Relaxed structures from a DFT study of the gas-phase addition CrO2Cl2 + HCl → CrO(OH)Cl3

They can include metastable forms and fragments. Learned potentials proposed many of the starting structures.

A free molecule (3 Cl, 1 Cr, 1 H and 2 O atoms, triplet), relaxed in ωB97X-D3(BJ):
7
pbc="F F F"
Cr 0.144 0.425 -0.061
Cl -0.051 -0.65 1.939
Cl -0.272 2.336 0.831
Cl -0.9 0.866 -1.895
O -0.601 -1.345 -0.159
H 0.077 -2.04 -0.235
O 1.603 0.408 -0.419

A free molecule (3 Cl, 1 Cr, 1 H and 2 O atoms, singlet), relaxed in ωB97X-D3(BJ):
7
pbc="F F F"
Cr 0.144 0.426 -0.076
Cl -0.077 -0.651 1.933
Cl -0.258 2.325 0.843
Cl -0.912 0.879 -1.897
O -0.592 -1.35 -0.163
H 0.09 -2.043 -0.206
O 1.604 0.414 -0.434
